DFT results

[HSE06 (partly with r2SCAN force constants) + T-matrix and Boltzmann transport] zincite (ZnO), C_O, charge +4, C relaxed off the site, like an interstitial beside a vacancy, no free-carrier scattering, 1e20 defects/cm³ (remark: the same calculation in r2SCAN missed its lab check on dopants that give free carriers; from a small supercell, whose images affect the defect strongly; rough, as an atom is too loosely held to be harmonic; the force constants are rough): average mass-only phonon-defect scattering rate at 1.5 THz = 0.0025 ns⁻¹, average mass-only phonon-defect scattering rate at 2 THz = 0.0075 ns⁻¹, average mass-only phonon-defect scattering rate at 3 THz = 0.056 ns⁻¹, average mass-only phonon-defect scattering rate at 4 THz = 0.062 ns⁻¹
[PBEsol (partly with r2SCAN force constants) + T-matrix and Boltzmann transport] rhombohedral ZnInGaO4 (space group R3m, no. 160), Ba_In, ordered model, charge -1, no free-carrier scattering, 1e20 defects/cm³ (remark: the same calculation in r2SCAN missed its lab check on dopants that give free carriers; the real, disordered material conducts heat much less well): average mass-only phonon-defect scattering rate at 0.5 THz = 0.00068 ns⁻¹, average mass-only phonon-defect scattering rate at 1 THz = 0.011 ns⁻¹, average mass-only phonon-defect scattering rate at 1.5 THz = 0.068 ns⁻¹, average mass-only phonon-defect scattering rate at 2 THz = 0.31 ns⁻¹, average mass-only phonon-defect scattering rate at 3 THz = 3.3 ns⁻¹, average mass-only phonon-defect scattering rate at 4 THz = 4.5 ns⁻¹